Computed values

r2SCAN and r2SCAN+rVV10 run on Nd2(C3H2O6)3·6H2O (space group R32) finished: highest polar longitudinal optical phonon frequency = 3609 cm-1
r2SCAN+U and HSE06 run on Ga2AlVO6 (space group #15) finished: highest polar longitudinal optical phonon frequency = 827 cm-1
r2SCAN meta-GGA run on open-framework silicon (Si24) finished: highest polar longitudinal optical phonon frequency = 536 cm-1; vs measured: Si (diamond, Fd-3m): zone-centre LO phonon = 508 cm⁻¹ (290 K)
r2SCAN+U and HSE06 run on NiGaCrO4 (space group #91) finished: highest polar longitudinal optical phonon frequency = 743 cm-1